Crystal  Symmetry  Method  Result
H2Si2O3  P321  PBE  net spin moment 0.00 μB/atom
ScIrGa  Pnma  r2SCAN  volume per atom 17.0 Å3/atom